First-principles data

| crystal | symmetry | theory | superconducting temperature by anisotropic Eliashberg theory in r2SCAN [K] |
|---|---|---|---|
| HfZr₅N₄ | C2/m | anisotropic Eliashberg theory in r²SCAN | 3.6 |
| Ti5In2C3 | R-3m | anisotropic Eliashberg theory in r²SCAN | 0.0 |
| LaRhPdGe₂ | P4/nmm | anisotropic Eliashberg theory in r²SCAN | 0.4 |
| NbSi | Cmcm | anisotropic Eliashberg theory in r²SCAN | 6.9 |
| PmAl₃ | P6₃/mmc | anisotropic Eliashberg theory in r²SCAN | 0.0 |
| Al₈BC₅ | R3̄m | anisotropic Eliashberg theory in r²SCAN | 0.5 |
| Mg₄Pt₂GaGe | P6̄m2 | anisotropic Eliashberg theory in r²SCAN | 0.0 |
| NdNiPt₂Si | P4mm | anisotropic Eliashberg theory in r²SCAN | 0.0 |
| Sc₃Ni₂Zn₃ | P6̄2m | anisotropic Eliashberg theory in r²SCAN | 3.2 |
| Hf₃ZrO | C2/m | anisotropic Eliashberg theory in r²SCAN | 0.0 |
| MgZnGa2 | P4/mmm | anisotropic Eliashberg theory in r²SCAN | 3.4 |
| Sm₄IrTl | F4̄3m | anisotropic Eliashberg theory in r²SCAN | 0.9 |
| BaPtGa | P2₁3 | anisotropic Eliashberg theory in r²SCAN | 1.0 |
| Sc₈Se₃S₄ | C2/m | anisotropic Eliashberg theory in r²SCAN | 0.5 |
| BiThTe | P4/nmm | anisotropic Eliashberg theory in r²SCAN | 0.0 |
| La₅AsS₄ | I4/mmm | anisotropic Eliashberg theory in r²SCAN | 0.1 |